[revTPSS] monoclinic TaNb3N4 (Cm): reciprocal of the direction-averaged inverse hole effective mass = 0.172 m_e
[Stillinger-Weber (force field)] trigonal Cd3Zn3SSe5 (P3m1): C44 = 27.39 GPa, Poisson's ratio (Voigt–Reuss–Hill average) = 0.284, longitudinal acoustic velocity (polycrystalline average) = 4.421 km/s, isotropic aggregate VS = 2.428 km/s, θD^el = 277.2 K
[HISS] tetragonal MnFeAu4Ga2 (P4/mmm), in the MnFePt4Ga2 lattice: theoretical band gap Eg = 0.00 eV
[LDA] cubic Rb3RuH6 (Fm-3m), at 3 GPa: maximum local spin moment = 0.774 μ_B
[HSE06] LaIn2BiSe4 (P2/m): strong-absorption edge at α = 10 × 10⁴ cm⁻¹ = 1.679 eV, spectral reflectance at 589 nm = 43.87 %, index of refraction n for 589 nm light = 4.492, k (589 nm) = 1.360, index of refraction n for 193 nm light = 0.969, k (193 nm) = 2.002
[PBEsol+DMFT] FeNi4Cu3 (P4/mmm): maximum PM-phase persistent d-shell moment = 2.059 μ_B, max. d-shell μ_inst = 2.491 μ_B
[r2SCAN] tetragonal Pd2CuSn (P4/mmm) (remark: without LO-TO splitting): ω_max(Γ) = 200 cm-1
[PBEsol+SOC] cubic HfPo (F-43m): formation energy = 0.83 eV per atom